[one-shot HSE06 on r2SCAN+rVV10 orbitals and geometries] unsupported (001) nanosheet comprising 6 cationic layers of orthorhombic Pca21-HfO2, polar axis c, 1×2 cell, with 2 × (OH⁻ added on the positive face and H⁺ added on the negative face), doped with 1 Al for Hf and 1 F for O per 52 Å² cell, dopants in the middle layers (remark: not checked against measurements): solution energy (taking up corundum and HF and giving off monoclinic HfO2 and H2O) = 0.033 eV per Al
[r2SCAN on r2SCAN+rVV10 geometries] free-standing ZrO2 slab (parent phase: tetragonal P42/nmc, orientation: (101), cation layers: 6), indexed using lattice constants 3.6 × 3.6 × 5.2 Å, uncoated, 1 V_O and 2 Zr-site Al per lateral cell of 45 Å², dopants confined to the outermost cation plane (remark: not checked against measurements): Al incorporation energy with corundum as the source and monoclinic ZrO2 as the sink = 0.558 eV per Al, Δ(E_vac,near − E_vac,far) on doping (faces near to and far from the dopants) = 0.08 eV